Q: What does PET-OMat-S (machine-learned potential) give for trigonal PbSi4C5 (space group P3m1, #156)?
A: The mean atomic volume is 11.9 Å³/atom.

Q: What does PET-MAD-S 1.6 (machine-learned potential) give for InBSH4 (space group F-43m) (remark: without LO-TO splitting)?
A: The highest phonon wavenumber at q = 0 (without LO–TO splitting) is 2360 cm-1.

Q: What does r2SCAN give for WNbCo6 (space group P4/mmm) (+3.6% biaxial strain in the (001) plane)?
A: The unit-cell edge length a is 3.710 Å, the unit-cell edge length c is 6.921 Å, the density ρ is 10.99 g cm⁻³, the mean nearest-neighbor separation is 2.522 Å, the minimum distance from Co to its nearest neighbors is 2.506 Å and the distance from Co to its farthest first-shell neighbor is 2.623 Å.

Task: estimate the PBEsol result for monoclinic Ir3PtGeSi3 (space group Pm, #6) (uniaxial strain ε = +1.6% along [010]).
Answer: unit-cell edge length a 5.474 Å, b lattice parameter 3.509 Å, unit-cell edge length c 6.126 Å, density ρ 13.11 g cm⁻³, mean nearest-neighbor separation 2.418 Å and minimum distance from Si to its nearest neighbors 2.392 Å

Q: What does PET-OMat-S (machine-learned potential) give for tetragonal InScN2 (space group P4/mmm, #123) (uniaxial strain ε = +2.4% along [110]) (remark: without LO-TO splitting)?
A: The highest phonon wavenumber at q = 0 (without LO–TO splitting) is 514 cm-1.

Q: What does HSE06@PBE give for a two-dimensional (2D) nanosheet of GeBiSbSe4 (remark: doubtful)?
A: The electron affinity χ is 5.32 eV.

Q: What does PBEsol give for orthorhombic CuLaMg6 (space group Amm2, #38) (at a pressure of 1.5 GPa)?
A: The DOS at E_F is 0.380 states/eV per atom.

Q: What does LDA give for orthorhombic AlScN2 (space group Pna21, #33)?
A: The direction-averaged hole mass m_h (harmonic mean) is 0.831 m0.

Task: estimate the PBEsol result for a sheet of Ge2SSe.
Answer: theoretical energy gap 1.02 eV

Task: estimate the GW (G0W0 from PBE) result for hexagonal AlB3N4 (space group P-6m2, #187) (at a pressure of 0.5 GPa).
Answer: theoretical E_g (direct) 4.138 eV

Measurements on PtSe2 (1T, P-3m1) find a band gap of 0.62 eV (film, bilayer, scanning tunneling spectroscopy).
Q: What does vdW-DF-C09 give for 1T-platinum diselenide (space group P-3m1, #164) (ε_biax = +2.4% in the (0001) plane, all other strains zero)?
A: The theoretical energy gap is 0.00 eV.

Q: What does rVV10 give for monoclinic Sn5CdS6 (space group Pm, #6) ((010) in-plane biaxial strain of -0.75%)?
A: The mean atomic volume is 24.8 Å³/atom.